At the HISS level, SnGeAs2 in No. 122 (keeping the ZnGeAs2 lattice) shows an average DOS within approximately ±0.2 eV of the Fermi level of 0.669 states/eV per atom.
According to rVV10, TiZrTaSe6 (titanium zirconium tantalum selenide) in No. 156 ((0001)-plane biaxial strain: +0.75%) has an average DOS within approximately ±0.2 eV of the Fermi level of 0.435 states/eV per atom, an elastic strain energy of 1.062 meV atom⁻¹ and an average in-plane stress (σ_xx + σ_yy)/2 (tensile > 0) of 0.886 GPa.